With r2SCAN meta-GGA, we obtain for RuLaGe<sub>3</sub> [I4mm, #107] a ratio of absorption cross-section to particle volume for a small sphere suspended in water at wavelengths of 400 to 700 nm of 14 μm²/μm³ and a ratio of absorption cross-section to particle volume for a small sphere suspended in water at wavelengths of 700 to 1350 nm of 4.4 μm²/μm³.
Calculations on Zr2NbFe5B2 [P4/mbm] with r2SCAN meta-GGA yield a ratio of absorption cross-section to particle volume for a small sphere suspended in water at wavelengths of 400 to 700 nm of 8.3 μm²/μm³ and a ratio of absorption cross-section to particle volume for a small sphere suspended in water at wavelengths of 700 to 1350 nm of 2.2 μm²/μm³.
With r2SCAN meta-GGA, we obtain for Ta2Mn3Co [R-3m] a ratio of absorption cross-section to particle volume for a small sphere suspended in water at wavelengths of 400 to 700 nm of 11 μm²/μm³ and a ratio of absorption cross-section to particle volume for a small sphere suspended in water at wavelengths of 700 to 1350 nm of 3.1 μm²/μm³.
Calculations on AuNb<sub>4</sub>C<sub>2</sub>O [P-6m2, #187] with r2SCAN meta-GGA yield a ratio of absorption cross-section to particle volume for a small sphere suspended in water at wavelengths of 400 to 700 nm of 15 μm²/μm³ and a ratio of absorption cross-section to particle volume for a small sphere suspended in water at wavelengths of 700 to 1350 nm of 4.4 μm²/μm³.
With r2SCAN meta-GGA, we obtain for Zn<sub>2</sub>Rh<sub>3</sub>Sc<sub>2</sub> [C2/m, #12] a ratio of absorption cross-section to particle volume for a small sphere suspended in water at wavelengths of 400 to 700 nm of 18 μm²/μm³ and a ratio of absorption cross-section to particle volume for a small sphere suspended in water at wavelengths of 700 to 1350 nm of 5.3 μm²/μm³.
With r2SCAN meta-GGA, we obtain for WRuZn [P4/nmm] a ratio of absorption cross-section to particle volume for a small sphere suspended in water at wavelengths of 400 to 700 nm of 7.0 μm²/μm³ and a ratio of absorption cross-section to particle volume for a small sphere suspended in water at wavelengths of 700 to 1350 nm of 2.4 μm²/μm³.
Calculations on ZnAu<sub>3</sub>Cu<sub>4</sub> [Immm, #71] with r2SCAN meta-GGA yield a ratio of absorption cross-section to particle volume for a small sphere suspended in water at wavelengths of 400 to 700 nm of 28 μm²/μm³ and a ratio of absorption cross-section to particle volume for a small sphere suspended in water at wavelengths of 700 to 1350 nm of 1.5 μm²/μm³.
Calculations on CrMn2AlC [P4/mmm] with r2SCAN meta-GGA yield a ratio of absorption cross-section to particle volume for a small sphere suspended in water at wavelengths of 400 to 700 nm of 14 μm²/μm³ and a ratio of absorption cross-section to particle volume for a small sphere suspended in water at wavelengths of 700 to 1350 nm of 5.0 μm²/μm³.
Calculations on Rh<sub>6</sub>CaSb<sub>3</sub>As [P-6m2, #187] with r2SCAN meta-GGA yield a ratio of absorption cross-section to particle volume for a small sphere suspended in water at wavelengths of 400 to 700 nm of 14 μm²/μm³ and a ratio of absorption cross-section to particle volume for a small sphere suspended in water at wavelengths of 700 to 1350 nm of 4.8 μm²/μm³.
With r2SCAN meta-GGA, we obtain for Al<sub>9</sub>Pd<sub>3</sub>Mg [C2/m, #12] a ratio of absorption cross-section to particle volume for a small sphere suspended in water at wavelengths of 400 to 700 nm of 9.7 μm²/μm³ and a ratio of absorption cross-section to particle volume for a small sphere suspended in water at wavelengths of 700 to 1350 nm of 3.1 μm²/μm³.
With r2SCAN meta-GGA, we obtain for Sr2Ni3CuGe4 [P-4m2] a ratio of absorption cross-section to particle volume for a small sphere suspended in water at wavelengths of 400 to 700 nm of 30 μm²/μm³ and a ratio of absorption cross-section to particle volume for a small sphere suspended in water at wavelengths of 700 to 1350 nm of 5.6 μm²/μm³.
Calculations on Pt<sub>4</sub>Ba<sub>3</sub>Ge<sub>4</sub> [Immm, #71] with r2SCAN meta-GGA yield a ratio of absorption cross-section to particle volume for a small sphere suspended in water at wavelengths of 400 to 700 nm of 25 μm²/μm³ and a ratio of absorption cross-section to particle volume for a small sphere suspended in water at wavelengths of 700 to 1350 nm of 7.2 μm²/μm³.
Calculations on Sr4InSn3 [Pmm2] with r2SCAN meta-GGA yield a ratio of absorption cross-section to particle volume for a small sphere suspended in water at wavelengths of 400 to 700 nm of 13 μm²/μm³ and a ratio of absorption cross-section to particle volume for a small sphere suspended in water at wavelengths of 700 to 1350 nm of 5.2 μm²/μm³.
Calculations on ZnPtSr<sub>3</sub> [P2<sub>1</sub>/m, #11] with r2SCAN meta-GGA yield a ratio of absorption cross-section to particle volume for a small sphere suspended in water at wavelengths of 400 to 700 nm of 35 μm²/μm³ and a ratio of absorption cross-section to particle volume for a small sphere suspended in water at wavelengths of 700 to 1350 nm of 9.8 μm²/μm³.
Calculations on CaPdP [P-6m2] with r2SCAN meta-GGA yield a ratio of absorption cross-section to particle volume for a small sphere suspended in water at wavelengths of 400 to 700 nm of 26 μm²/μm³ and a ratio of absorption cross-section to particle volume for a small sphere suspended in water at wavelengths of 700 to 1350 nm of 6.8 μm²/μm³.
With r2SCAN meta-GGA, we obtain for Au<sub>2</sub>Pd<sub>7</sub>Ba<sub>3</sub> [R-3m, #166] a ratio of absorption cross-section to particle volume for a small sphere suspended in water at wavelengths of 400 to 700 nm of 15 μm²/μm³ and a ratio of absorption cross-section to particle volume for a small sphere suspended in water at wavelengths of 700 to 1350 nm of 3.3 μm²/μm³.
With r2SCAN meta-GGA, we obtain for Ga<sub>5</sub>AuRh<sub>6</sub> [Cmmm, #65] a ratio of absorption cross-section to particle volume for a small sphere suspended in water at wavelengths of 400 to 700 nm of 14 μm²/μm³ and a ratio of absorption cross-section to particle volume for a small sphere suspended in water at wavelengths of 700 to 1350 nm of 5.5 μm²/μm³.
With r2SCAN meta-GGA, we obtain for TcRh6Sn [P4/mmm] a ratio of absorption cross-section to particle volume for a small sphere suspended in water at wavelengths of 400 to 700 nm of 7.4 μm²/μm³ and a ratio of absorption cross-section to particle volume for a small sphere suspended in water at wavelengths of 700 to 1350 nm of 2.0 μm²/μm³.
With r2SCAN meta-GGA, we obtain for WCoPt2 [I4/mmm] a ratio of absorption cross-section to particle volume for a small sphere suspended in water at wavelengths of 400 to 700 nm of 7.9 μm²/μm³ and a ratio of absorption cross-section to particle volume for a small sphere suspended in water at wavelengths of 700 to 1350 nm of 3.6 μm²/μm³.
With r2SCAN meta-GGA, we obtain for PtPdNi [Cmcm, #63] a ratio of absorption cross-section to particle volume for a small sphere suspended in water at wavelengths of 400 to 700 nm of 14 μm²/μm³ and a ratio of absorption cross-section to particle volume for a small sphere suspended in water at wavelengths of 700 to 1350 nm of 2.9 μm²/μm³.
With r2SCAN meta-GGA, we obtain for Zn<sub>8</sub>Au<sub>3</sub>Y<sub>3</sub> [C2/m, #12] a ratio of absorption cross-section to particle volume for a small sphere suspended in water at wavelengths of 400 to 700 nm of 20 μm²/μm³ and a ratio of absorption cross-section to particle volume for a small sphere suspended in water at wavelengths of 700 to 1350 nm of 4.1 μm²/μm³.
With r2SCAN meta-GGA, we obtain for MgSc<sub>3</sub>C [Pm-3m, #221] a ratio of absorption cross-section to particle volume for a small sphere suspended in water at wavelengths of 400 to 700 nm of 14 μm²/μm³ and a ratio of absorption cross-section to particle volume for a small sphere suspended in water at wavelengths of 700 to 1350 nm of 5.1 μm²/μm³.
Calculations on ScMg2Zn9 [R-3m] with r2SCAN meta-GGA yield a ratio of absorption cross-section to particle volume for a small sphere suspended in water at wavelengths of 400 to 700 nm of 9.0 μm²/μm³ and a ratio of absorption cross-section to particle volume for a small sphere suspended in water at wavelengths of 700 to 1350 nm of 4.0 μm²/μm³.
Calculations on Ga<sub>2</sub>YSi [P4/mmm, #123] with r2SCAN meta-GGA yield a ratio of absorption cross-section to particle volume for a small sphere suspended in water at wavelengths of 400 to 700 nm of 10 μm²/μm³ and a ratio of absorption cross-section to particle volume for a small sphere suspended in water at wavelengths of 700 to 1350 nm of 3.0 μm²/μm³.
Calculations on BaRhBi [C2/m] with r2SCAN+rVV10 yield a ratio of absorption cross-section to particle volume for a small sphere suspended in water at wavelengths of 400 to 700 nm of 20 μm²/μm³ and a ratio of absorption cross-section to particle volume for a small sphere suspended in water at wavelengths of 700 to 1350 nm of 5.3 μm²/μm³.
Calculations on In<sub>4</sub>PdNi [I4/mcm, #140] with r2SCAN meta-GGA yield a ratio of absorption cross-section to particle volume for a small sphere suspended in water at wavelengths of 400 to 700 nm of 14 μm²/μm³ and a ratio of absorption cross-section to particle volume for a small sphere suspended in water at wavelengths of 700 to 1350 nm of 4.5 μm²/μm³.
Calculations on Pd<sub>2</sub>Rh<sub>2</sub>Sr<sub>3</sub>As<sub>4</sub> [P-3m1, #164] with r2SCAN meta-GGA yield a ratio of absorption cross-section to particle volume for a small sphere suspended in water at wavelengths of 400 to 700 nm of 26 μm²/μm³ and a ratio of absorption cross-section to particle volume for a small sphere suspended in water at wavelengths of 700 to 1350 nm of 8.6 μm²/μm³.
With r2SCAN meta-GGA, we obtain for Pt<sub>3</sub>Mg<sub>2</sub>Si<sub>2</sub> [R3m, #160] a ratio of absorption cross-section to particle volume for a small sphere suspended in water at wavelengths of 400 to 700 nm of 23 μm²/μm³ and a ratio of absorption cross-section to particle volume for a small sphere suspended in water at wavelengths of 700 to 1350 nm of 6.3 μm²/μm³.
Calculations on Cu<sub>4</sub>YCa [Immm, #71] with r2SCAN meta-GGA yield a ratio of absorption cross-section to particle volume for a small sphere suspended in water at wavelengths of 400 to 700 nm of 25 μm²/μm³ and a ratio of absorption cross-section to particle volume for a small sphere suspended in water at wavelengths of 700 to 1350 nm of 5.0 μm²/μm³.
Calculations on Ga<sub>2</sub>Ti<sub>7</sub> [P-3m1, #164] with r2SCAN meta-GGA yield a ratio of absorption cross-section to particle volume for a small sphere suspended in water at wavelengths of 400 to 700 nm of 12 μm²/μm³ and a ratio of absorption cross-section to particle volume for a small sphere suspended in water at wavelengths of 700 to 1350 nm of 4.9 μm²/μm³.
With r2SCAN meta-GGA, we obtain for Al<sub>4</sub>Ru<sub>5</sub>Zr [P4/mmm, #123] a ratio of absorption cross-section to particle volume for a small sphere suspended in water at wavelengths of 400 to 700 nm of 15 μm²/μm³ and a ratio of absorption cross-section to particle volume for a small sphere suspended in water at wavelengths of 700 to 1350 nm of 9.8 μm²/μm³.
Calculations on TaScP [Pnma, #62] with r2SCAN meta-GGA yield a ratio of absorption cross-section to particle volume for a small sphere suspended in water at wavelengths of 400 to 700 nm of 14 μm²/μm³ and a ratio of absorption cross-section to particle volume for a small sphere suspended in water at wavelengths of 700 to 1350 nm of 4.4 μm²/μm³.